{"compound": "I6InNb3Te2", "space_group": "P3m1, no. 156", "method": "r2SCAN+rVV10", "shear modulus [GPa]": 12, "modulus of elasticity [GPa]": 29}
{"compound": "Ir2O6Sr(10-12) surface", "space_group": "P-31m, no. 162", "method": "r2SCAN", "remark": "may be polar", "γ_surf [J m-2]": 0.95}
{"compound": "As3In3TeZn", "space_group": "Cm, no. 8", "method": "r2SCAN+rVV10", "E_f [eV/atom]": -0.38}
{"compound": "AuSc2Tc", "space_group": "Fm-3m, no. 225", "method": "r2SCAN", "K_0 [GPa]": 134}
{"compound": "CCaN2Nb2", "space_group": "P63/mmc, no. 194", "method": "r2SCAN", "E_f [eV/atom]": -1.03}
{"compound": "Sc2Ti2O7", "space_group": "C2/m", "method": "r2SCAN", "highest principal lattice thermal conductivity (LTC) at 300 K from an r2SCAN phonon BTE calculation [W m-1 K-1]": 7.58}
{"compound": "Bi4O13Si3Zn", "space_group": "P63, no. 173", "method": "r2SCAN", "net spin moment [μB/atom]": 0.00}
{"compound": "As2ClCs2Zn2(001) surface", "space_group": "I4/mmm, no. 139", "method": "r2SCAN", "γ_surf [J m-2]": 0.30}
{"compound": "β-brass (CuZn)", "space_group": "Pm-3m, no. 221", "method": "r2SCAN", "shear modulus [GPa]": 40, "modulus of elasticity [GPa]": 110, "measured": "shear modulus 36.9 GPa (298 K, Hill average of single-crystal elastic constants, ultrasonic); CuZn (bcc): Young's modulus 98.067 GPa (polycrystal)"}
{"compound": "PbSr3Te4", "space_group": "R-3m, no. 166", "system": "temperature: 600, bands: hse06, doping: 21", "method": "Boltzmann transport with scattering in proportion to the density of states (r2SCAN's bands fitted to HSE06's, with spin-orbit coupling)", "p-type Seebeck coefficient S (p = 10²¹ cm⁻³, T = 600 K, τ⁻¹ ∝ DOS) [uV/K]": 4}
{"compound": "InNb2Sc2V", "space_group": "P4/mmm, no. 123", "method": "PBEsol", "E_f [eV/atom]": -0.09}
{"compound": "HfNb4N", "space_group": "I4/mmm", "method": "r2SCAN", "net spin moment [μB/atom]": 0.00}
{"compound": "FeAuO2", "space_group": "P42/mcm", "method": "r2SCAN+U", "E_f [eV/atom]": -0.86}
{"compound": "Ni5Sb4Se", "space_group": "P63/mmc, no. 194", "method": "r2SCAN", "ρ [g/cm³]": 8.48, "energy above the lowest-energy combination of other phases [meV/atom]": 39, "cohesive energy [eV/atom]": 3.83, "density of states at the Fermi level [per eV per atom]": 0.49}
{"compound": "Ag2TaNbO6", "space_group": "R3", "method": "HSE06", "static k value": 68.9, "measured": "AgNb0.5Ta0.5O3 (alloy): static permittivity 285 (ceramic, at 2.4 GHz)"}
{"compound": "PdPtS2", "space_group": "Pmmm, no. 47", "method": "r2SCAN", "clamped-ion permittivity ε_∞ computed with the r2SCAN functional": 14.94}
{"compound": "Na3As", "space_group": "Fm-3m", "system": "temperature: 600, bands: hse06, doping: 21", "method": "Boltzmann transport at a constant relaxation time (r2SCAN's bands fitted to HSE06's, without spin-orbit coupling)", "p-type power factor maximised over carrier concentration at 600 K for a 10 fs scattering time [μW/(cm K²)]": 77.8, "(S²σ)_max for hole doping along the highest-PF axis (CRTA, τ = 10 fs, T = 600 K) [μW/(cm K²)]": 77.8, "p-type PF_best/PF_worst at 600 K and the optimal doping for the best axis": 1.0}
{"compound": "Cs4Ga12HgP4Sb6", "space_group": "I-42m, no. 121", "method": "HSE06", "calculated E_gap [eV]": 1.23}
{"compound": "Cs4GePb3", "space_group": "P-43n, no. 218", "method": "r2SCAN+rVV10", "ρ [g/cm³]": 5.46, "energy above the lowest-energy combination of other phases [meV/atom]": 14, "cohesive energy [eV/atom]": 2.44}
{"compound": "MgO4Ta2", "space_group": "Pnnm, no. 58", "method": "HSE06", "calculated direct band gap [eV]": 2.55}
{"compound": "molybdenite (MoS2)", "space_group": "P63/mmc, no. 194", "method": "G₀W₀@r2SCAN (with r2SCAN's spin-orbit coupling added)", "calculated G0W0+SOC direct band gap [eV]": 2.01, "calculated minimum direct gap minus fundamental gap from G0W0 with spin-orbit coupling [eV]": 0.60}
{"compound": "BLaN2(10-1) surface", "space_group": "P21, no. 4", "method": "r2SCAN+rVV10", "γ_surf [J m-2]": 1.30}
{"compound": "IrNbO16Ti6", "space_group": "C2, no. 5", "method": "r2SCAN+U", "E_f [eV/atom]": -2.99}
{"compound": "BMo2(013) surface", "space_group": "Fddd, no. 70", "method": "r2SCAN", "γ_surf [J m-2]": 3.06}